Ru (space group P63/mmc), Si-Si pair (Si on Ru's site), 96-site supercell / RPBE on rescaled r2SCAN geometries (remark: the same calculation in r2SCAN missed its lab check on indium's pairs in Cu and Ag; the interaction reaches far, so further shells and periodic images may matter) / binding energy of the lowest-energy configuration found (positive = attractive): 0.079 eV
(-111)-oriented monoclinic ZrO2 after surface hydroxylation (4.5 × 10¹⁴ OH/cm² in bridging sites), C atom (bonded to 2 H, C and S) of intact adsorbed BuSH, at a coverage of 0.75/nm² / r2SCAN+rVV10 (remark: at best metastable, as a reacted form is lower; a bond of the surface opens) / r(C-H): 1.09 Å / interatomic distance between bonded C atoms: 1.52 Å / r(C-S): 1.83 Å / vertical distance above the highest heavy atom of the adsorbate-free surface: 2.1 Å
H2 adsorbed on Al/Rh-terminated RhAl(110) precovered with 9.9 F per nm², 1.01 nm² cell / rev-vdW-DF2 (remark: the layer has a lower arrangement that the search missed; the search may have missed a lower arrangement of the layer; may include a further rebuilding of the surface; a rough estimate, and no saddle) / E_barrier for adlayer penetration, from the gas phase: 0.10 eV
O vacancy near the interface of a-Al2O3 on ML MoS2, site with bonds to 3 Al in the amorphous Al2O3 layer, 2.6 Å from interface 2, EF at the top of the monolayer MoS2 valence band, with respect to O2 molecules / HSE06+D3(BJ) (remark: one site in one model; a nearby site is lower; a lower state of another sort isn't counted; not converged with the cell's size; a lower structure may be missing; not checked against measurements) / formation energy, charge state +2: 2.37 eV